- 4H-SiC [P63mc], vanadium (V, which isn't a vacancy) on Si's site next to interstitial H, 4H polytype, charge +1, spin 1/2, on the quasi-cubic site of Si, about C1 symmetry, nucleus: C with 3 Si at 1.86 Å and 1 V at 1.98 Å, 1.98 Å from the atom with the most spin: r2SCAN on HSE06 geometries (remark: in a test radical the isotropic part was over 25% off the all-electron value) isotropic HFCC for ¹³C -6.57 MHz, anisotropic ¹³C HFC A_aniso (A∥ = A_iso + 2A_aniso) 4.06 MHz
- cubic diamond (carbon), complex formed by Mg on a lattice site and H at an interstitial site, charge +1, spin 1, about C3v symmetry, nucleus: C with 4 C at 1.50 to 1.60 Å and 1 Mg at 1.99 Å, 1.53 Å from the atom with the most spin, mean of 3 alike: PBEsol on HSE06 geometries isotropic HFCC for ¹³C -4.55 MHz, anisotropic ¹³C HFC A_aniso (A∥ = A_iso + 2A_aniso) 1.07 MHz, spin density integrated over the atom's Voronoi cell 0.009 electrons